According to DFT (PBEsol), diffusion of the Si self-interstitial along the coincidence interface of Si-terminated CoSi2(111) with Ru(0001) (matched at 7:13 surface cells, rotated by 5.2°, Ru strained by 2% and 2%) (remark: the same calculation in r2SCAN missed its lab check; an idealized interface; metastable, as the host can rebuild around the defect; the defect's lowest form includes an antisite, and might come apart) has a defect segregation energy with respect to bulk CoSi$_2$ (negative = bound) of -1.46 eV. At the RPBE level, diffusion of the pair of substitutional S and a vacancy on Si sites along the coincidence interface of Si-terminated CoSi2(111) with Si-terminated 3C-SiC(111) (commensurate 9:13 interface supercell, rotated 13.9°, SiC strained 1.5%/1.5%) (remark: the same calculation in r2SCAN missed its lab check; an idealized interface) shows a defect segregation energy with respect to bulk CoSi$_2$ (negative = bound) of -1.50 eV. According to DFT (PBEsol), diffusion of the interstitial H along the coincidence interface of Si-terminated CoSi2(111) with bcc Ta(110) (matched at 5:8 surface cells, rotated by 24.7°, Ta strained by 0.5% and -1.5%) (remark: the same calculation in r2SCAN missed its lab check; an idealized interface; the defect probably lies lower away from the interface) has a defect segregation energy with respect to bulk CoSi$_2$ (negative = bound) of -0.96 eV.